Calculated properties

* tetragonal Ir₂TaHfLa in I4̄m2: r²SCAN lanthanum 5d density of states at the Fermi energy per eV per lanthanum atom 0.79, lanthanum 4f density of states at the Fermi energy per eV per lanthanum atom 0.069, hafnium 5d density of states at the Fermi energy per eV per hafnium atom 0.48, tantalum 5d density of states at the Fermi energy per eV per tantalum atom 0.62, iridium 5d density of states at the Fermi energy per eV per iridium atom 0.19
* orthorhombic ZnRhY in Pnma: r²SCAN (remark: metallic, and in good metals electrons carry most of the heat) κe (Wiedemann–Franz, 300 K) 25 W m-1 K-1, K/G 3.51, speed of sound (longitudinal) 4.46 km/s, shear wave velocity 2.03 km/s, average acoustic velocity 2.28 km/s, Debye temperature 256 K, glass limit of κ_lat 0.67 W m-1 K-1
* pyrite-type PdN2 in Pa-3: HSE calculated bandgap 0.2 eV
* trigonal MoW₂Se₄S₂ in P3m1: r2SCAN+rVV10 shifted to the HSE06 gap RI at 589 nm (polarization ⊥ c) 4.66, index of refraction for c-polarized light (589 nm) 3.17